First-principles data

cubic PdNi (Pm-3m, cubic) / rSCAN / net magnetization 0.56 μB/atom
tetragonal Sr2HfTiO6 (I4/m, tetragonal), [110] axis strained uniaxially by +1% / MACE-MPA-0 (machine-learned potential) / E(ε) − E(0) 0.959 meV per atom / stress along the uniaxial loading direction (positive for tension) 2.325 GPa
monoclinic LiScBi2O7 (C2, monoclinic) / PBE / mean distance d_avg of the 4 nearest atoms from the Bi site 2.081 Å
InCuSn2 (Pmma) / PBEsol / electronic density of states near the Fermi level (within about 0.2 eV) 0.406 states/eV per atom
orthorhombic Na2FeAlF7 (Imma, orthorhombic) / PBE+U / ΔH_f -3.24 eV per atom
tetragonal Sr2TiMnO6 (P4/mmm, tetragonal), at a pressure of 8 GPa / HSE06 (remark: not the ground state) / net magnetization 0.30 μB/atom
NaB2VO6 (Pmn21) / r²SCAN / highest spin magnetic moment among all atomic sites 0.000 μB
WTa3O8 (Pmmm), on the lattice of WV3O8 / LAK / electronic density of states near the Fermi level (within about 0.4 eV) 0.443 states/eV per atom
monoclinic LaAsTe3 (P2_1/m, monoclinic), +3% [100] uniaxial strain, lateral dimensions fixed / PBE / E(ε) − E(0) 7.466 meV per atom / stress along the uniaxial loading direction (positive for tension) 2.442 GPa
rhombohedral Li2CdZnF6 (R3, rhombohedral), [11-20] axis strained uniaxially by +0.8% / HSE06@PBE / computed E_g^dir 6.275 eV
trigonal TiSiC2 (P3m1, trigonal) / r²SCAN / computed band gap E_g 1.33 eV
SnGePCl, isolated sheet, in-plane ε_xx = ε_yy = +2.25% / PBE / E_vac − E_VBM 5.57 eV